formula, symmetry, method, remark, shear modulus (Hill average) [GPa], Young's modulus (Hill average) [GPa], elastic constant C11 [GPa], elastic constant C12 [GPa], elastic constant C13 [GPa], elastic constant C33 [GPa]
Lu5O9Y, "P3m1, trigonal", PET-OMAD-S+D3(BJ) (machine-learned potential), doubtful: it relaxed to a cell whose proportions differ from the given one's by over 8%, 121.9, 291.9, 434.9, 111.9, 84.55, 170.4